First-principles data

HISS predicts that Ni2Ge [P63/mmc] has a DOS near EF (about ±0.4 eV) of 0.361 states/eV per atom.

HSE06 gives a neutral N interstitial (Nᵢ) in trigonal Ac₂NOCl [P3m1, #156] (30-atom cell) a calculated highest occupied to lowest unoccupied eigenvalue gap of 1.380 eV, a total magnetization of the cell of 1 μ_B and a largest single-site spin moment (m_max) of 0.244 μ_B.

r2SCAN predicts that Pt-site Ir (IrPt) in orthorhombic PtHfSi [Pnma, #62] (1 in 8) has a substitutional energy of 0.1 eV.

r2SCAN predicts that Rh-site Co (CoRh) in orthorhombic ZnPt₂Rh [Cmmm, #65] (1 in 8) has a lattice parameter a of 5.522 Å, a b of 7.547 Å, a c lattice constant of 2.746 Å, a mean distance between the dopant and its 12 nearest neighbours of 2.710 Å and a per-atom volume change ΔV/V0 of -0.365 %.

HSE06 predicts that O-site F (FO) in rhombohedral TiLaO₃ [R3̄c, #167] (1 in 18) has a substitutional energy of 1.2 eV.

OFR2 predicts that a neutral Rh vacancy (VRh) in tetragonal RhZnYGe₂ [I4̄m2, #119] (25-atom cell, from the pure elements) (remark: doubtful: it includes the strain energy of another functional's geometry) has a formation energy of 1.3 eV.

HSE06 predicts that tetragonal Pd₅Fe₃ [P4/mmm, #123] has a DOS near EF (about ±0.2 eV) of 0.427 states/eV per atom, a near-EF spin polarization of -54.67 % and a largest single-site spin moment (m_max) of 3.499 μ_B.

SevenNet-l3i5+D3(BJ) (machine-learned potential) predicts that rhombohedral OsBaF₆ [R3̄m, #166] has a frequency of the lowest Γ-point optical mode (negative values denote imaginary frequencies) of -52.54 cm-1.

HISS gives the (101) surface of Fe5CoNi4 [P4/m] (8.9 Å film) (remark: doubtful: it includes the strain energy of another functional's geometry) a surface formation energy of 2.0 J/m².

r2SCAN gives a (110)-oriented tetragonal AgLa₂Sr surface [P4mm, #99] (5.3 Å film) a surface formation energy of 0.6 J/m².

LDA predicts that O-site P (PO) (next to 5 Hf and 1 Zr) in triclinic ZrHf₃O [P1, #1] (1 in 6) has a DOS near EF (about ±0.4 eV) of 0.716 states/eV per atom.

HSE06 gives tetragonal Ga₃CuGd [I4mm, #107] (remark: doubtful: it includes the strain energy of another functional's geometry) a ΔEf of -0.5 eV/atom.